1. dried amorphous SiO2, with strained, exposed Si and 1.4 free OH per nm², reaction Ge2H6 → GeH3* + GeH3* (opening one of the surface's Si-O bonds), 1.45 nm² cell, gas at 10 Pa: transition-state theory on rev-vdW-DF2//r²SCAN+rVV10 (remark: this method missed its lab check on sticking probabilities; one patch of a glass that a learned potential made; the product can fall back, so it assumes a further step that takes 1 s; the slab has a lower form; with estimated vibrations) common logarithm of the net per-site reaction rate in s⁻¹ at 150 °C, competition from other reactions ignored -10.4, common logarithm of the net per-site reaction rate in s⁻¹ at 250 °C, competition from other reactions ignored -9.3, common logarithm of the net per-site reaction rate in s⁻¹ at 350 °C, competition from other reactions ignored -9.8, common logarithm of the net per-site reaction rate in s⁻¹ at 450 °C, competition from other reactions ignored -10.2
2. hydroxylated m-ZrO2(-111) slab carrying 4.5 bridging OH per nm², reaction O-H* + Ru(EtCp)2 → O-Ru(EtCp)* + EtCpH (Ru(EtCp)2 = bis(ethylcyclopentadienyl)ruthenium) at a full inhibitor layer of 3-hexyne (bound by hexyne + H* → C6H11*; 3.0 per nm²), supercell area 1.33 nm², p_gas = 10 Pa: transition-state theory on HSE06-D3(BJ)//r²SCAN+rVV10 (remark: not checked against measurements; from a constrained structure, not a true saddle; the final products' energy is unknown; with estimated vibrations) common logarithm of the net per-site reaction rate in s⁻¹ at 150 °C, competition from other reactions ignored -63.9, common logarithm of the net per-site reaction rate in s⁻¹ at 250 °C, competition from other reactions ignored -52.1, common logarithm of the net per-site reaction rate in s⁻¹ at 350 °C, competition from other reactions ignored -44.0
3. TiN(111), with a full layer of O in the places of the next N, and H on one O in three, reaction O-H* + CoCp2 → O-Co(C5H5)* + CpH (CoCp2 = bis(cyclopentadienyl)cobalt), 0.93 nm² cell, gas at 10 Pa: transition-state theory on optB88-vdW//r²SCAN+rVV10 (remark: r2SCAN+rVV10 missed its lab check on sticking probabilities; from a constrained structure, not a true saddle; with estimated vibrations) common logarithm of the net per-site reaction rate in s⁻¹ at 150 °C, competition from other reactions ignored -0.5, common logarithm of the net per-site reaction rate in s⁻¹ at 250 °C, competition from other reactions ignored -0.5, common logarithm of the net per-site reaction rate in s⁻¹ at 350 °C, competition from other reactions ignored -0.4, common logarithm of the net per-site reaction rate in s⁻¹ at 450 °C, competition from other reactions ignored -0.4
4. pristine W(110), reaction [C2H5S]* + HfCp(NMe2)3 → NMe2* + [C2H5S]Hf(C5H5)(NMe2)2 (HfCp(NMe2)3 = (cyclopentadienyl)tris(dimethylamido)hafnium) at a full inhibitor layer of diethyl sulfide (bound by Et2S → C2H5S* + C2H5*; 2.7 per nm²), supercell area 1.48 nm², p_gas = 10 Pa: transition-state theory on rev-vdW-DF2//r²SCAN+rVV10 (remark: not checked against measurements; from a constrained structure, not a true saddle; the final products' energy is unknown; with estimated vibrations) common logarithm of the net per-site reaction rate in s⁻¹ at 150 °C, competition from other reactions ignored -32.0, common logarithm of the net per-site reaction rate in s⁻¹ at 250 °C, competition from other reactions ignored -27.2, common logarithm of the net per-site reaction rate in s⁻¹ at 350 °C, competition from other reactions ignored -24.0
5. silicon (100) surface, 2×1 dimer reconstruction, with one hydrogen atom on each dimer atom, reaction AsH3 → AsH2* + H* (opening one of the surface's Si-Si bonds), supercell area 1.18 nm², p_gas = 10 Pa: transition-state theory on optB88-vdW//r²SCAN+rVV10 (remark: r2SCAN+rVV10 missed its lab check on sticking probabilities) common logarithm of the net per-site reaction rate in s⁻¹ at 150 °C, competition from other reactions ignored -16.9, common logarithm of the net per-site reaction rate in s⁻¹ at 250 °C, competition from other reactions ignored -13.4, common logarithm of the net per-site reaction rate in s⁻¹ at 350 °C, competition from other reactions ignored -11.0, common logarithm of the net per-site reaction rate in s⁻¹ at 450 °C, competition from other reactions ignored -9.3
6. amorphous Al2O3 with 7.2 OH per nm², reaction O-[C5H15N2Si]* + MoO2Cl2 → O-MoOCl2(O[C5H15N2Si])* at a full inhibitor layer of tris(dimethylamino)(methyl)silane (bound by SiMe(NMe2)3 + H* → SiC5H15N2* + C2H7N; 1.8 per nm²), 1.11 nm² cell, gas at 10 Pa: transition-state theory on rev-vdW-DF2//r²SCAN+rVV10 (remark: not checked against measurements; one patch of a glass that a learned potential made; other bonds change too; the product can fall back, so it assumes a further step that takes 1 s; the slab has a lower form; with estimated vibrations) common logarithm of the net per-site reaction rate in s⁻¹ at 250 °C, competition from other reactions ignored -9.0, common logarithm of the net per-site reaction rate in s⁻¹ at 400 °C, competition from other reactions ignored -10.1, common logarithm of the net per-site reaction rate in s⁻¹ at 550 °C, competition from other reactions ignored -10.8
7. amorphous TiO2 with 4.1 OH per nm², reaction O-[C5H13O2Si]* + MoCl5 → O-MoCl4* + [C5H13O2Si]Cl* at a full inhibitor layer of trimethoxy(propyl)silane (bound by Si(nPr)(OMe)3 + H* → SiC5H13O2* + CH4O; 2.0 per nm²), less one molecule per cell,, 1.46 nm² cell, gas at 10 Pa: transition-state theory on r²SCAN+rVV10 (remark: not checked against measurements; from a constrained structure, not a true saddle; one patch of a glass that a learned potential made; the product can fall back, so it assumes a further step that takes 1 s; the true top may be higher; with estimated vibrations) common logarithm of the net per-site reaction rate in s⁻¹ at 250 °C, competition from other reactions ignored -2.8, common logarithm of the net per-site reaction rate in s⁻¹ at 400 °C, competition from other reactions ignored -4.9, common logarithm of the net per-site reaction rate in s⁻¹ at 550 °C, competition from other reactions ignored -6.6
8. pristine Ru(0001), reaction Ru(EtCp)2 → C14H17Ru* + H* (by C-H scission; Ru(EtCp)2 = bis(ethylcyclopentadienyl)ruthenium) at a full inhibitor layer of diethyl disulfide (bound by Et2S2 → 2 C2H5S*; 2.5 per nm²), less one molecule per cell,, supercell area 1.57 nm², p_gas = 10 Pa: transition-state theory on rev-vdW-DF2//r²SCAN+rVV10 (remark: not checked against measurements; assumes that the H is carried off; with estimated vibrations) common logarithm of the net per-site reaction rate in s⁻¹ at 150 °C, competition from other reactions ignored 4.2, common logarithm of the net per-site reaction rate in s⁻¹ at 250 °C, competition from other reactions ignored 4.1, common logarithm of the net per-site reaction rate in s⁻¹ at 350 °C, competition from other reactions ignored 3.9
9. non-crystalline HfO2 with 6.7 surface OH groups per square nanometer, reaction [CH3O3S]* + Hf(NMe2)4 → NMe2* + [CH3O3S]Hf(NMe2)3* (Hf(NMe2)4 = tetrakis(dimethylamido)hafnium) at a full inhibitor layer of methanesulfonic acid (bound by MeSO3H + OH* → CH3SO3* + H2O; 4.2 per nm²), supercell area 1.19 nm², p_gas = 10 Pa: transition-state theory on rev-vdW-DF2//r²SCAN+rVV10 (remark: not checked against measurements; from a constrained structure, not a true saddle; in the adsorbed product the ligand only bridges to the surface; one patch of a glass that a learned potential made; the constraint may raise the top; the product can fall back, so it assumes a further step that takes 1 s; with estimated vibrations) common logarithm of the net per-site reaction rate in s⁻¹ at 150 °C, competition from other reactions ignored -34.7, common logarithm of the net per-site reaction rate in s⁻¹ at 250 °C, competition from other reactions ignored -32.1, common logarithm of the net per-site reaction rate in s⁻¹ at 350 °C, competition from other reactions ignored -30.3
10. bare Cu(111), reaction C6H6N* + H2O → aniline + OH* at a full inhibitor layer of aniline (bound by aniline → C6H6N* + ½ H2; 5.4 per nm²), 1.48 nm² cell, gas at 10 Pa: transition-state theory on r²SCAN+rVV10 (remark: this method missed its lab check on layers' densities and losses; the loss may only thin the layer; the reference surface relaxed to a lower form) common logarithm of the net per-site reaction rate in s⁻¹ at 150 °C, competition from other reactions ignored -0.3, common logarithm of the net per-site reaction rate in s⁻¹ at 250 °C, competition from other reactions ignored -0.1, common logarithm of the net per-site reaction rate in s⁻¹ at 350 °C, competition from other reactions ignored 0.0, common logarithm of the net per-site reaction rate in s⁻¹ at 450 °C, competition from other reactions ignored 0.1
11. β-Si3N4(0001) with 6.0 OH and 6.0 NH per nm², reaction O-H* + Mo(NtBu)2(NMe2)2 → O-Mo(NtBu)2(NMe2)* + HNMe2 (Mo(NtBu)2(NMe2)2 = bis(tert-butylimido)bis(dimethylamido)molybdenum), 1.50 nm² cell, gas at 10 Pa: transition-state theory on rev-vdW-DF2//r²SCAN+rVV10 (remark: this method missed its lab check on sticking probabilities; a lower path may exist; the saddle may be that of another motion; the slab has a lower form) common logarithm of the net per-site reaction rate in s⁻¹ at 150 °C, competition from other reactions ignored 4.1, common logarithm of the net per-site reaction rate in s⁻¹ at 250 °C, competition from other reactions ignored 3.2, common logarithm of the net per-site reaction rate in s⁻¹ at 350 °C, competition from other reactions ignored 2.0, common logarithm of the net per-site reaction rate in s⁻¹ at 450 °C, competition from other reactions ignored 1.1
12. Cu2O(100) with 5.6 bridging OH per nm² (a model of copper's native oxide), reaction O-H* + Hf(NMe2)4 → O-Hf(NMe2)3* + HNMe2 (Hf(NMe2)4 = tetrakis(dimethylamido)hafnium) at a full inhibitor layer of ethanol (bound by EtOH + OH* → C2H5O* + H2O; 5.6 per nm²), less one molecule per cell,, 1.43 nm² cell, gas at 10 Pa: transition-state theory on optB88-vdW//r²SCAN+rVV10 (remark: not checked against measurements; with estimated vibrations) common logarithm of the net per-site reaction rate in s⁻¹ at 150 °C, competition from other reactions ignored -10.6, common logarithm of the net per-site reaction rate in s⁻¹ at 250 °C, competition from other reactions ignored -9.8, common logarithm of the net per-site reaction rate in s⁻¹ at 350 °C, competition from other reactions ignored -9.2